Calculated properties

Task: estimate the r²SCAN result for Cs4Si5 (space group I4).
Answer: magnetic moment 0.00 Bohr magnetons per atom

Task: estimate the PBE+U result for monoclinic Li2MnF4 (space group C2/m).
Answer: magnetic moment 0.00 Bohr magnetons per atom

Task: estimate the r2SCAN+rVV10 result for orthorhombic Cs2CuO2 (space group Immm).
Answer: D_calc 6.22 g/cm^3 and E_coh 3.31 eV atom⁻¹

Task: estimate the r2SCAN+rVV10 result for rhombohedral LiCrVSe3 (space group R-3).
Answer: site magnetic moment (max.) 2.72 μ_B, J_s 0.00 T and min(E_non-FM) − E_FM -35 meV per magnetic atom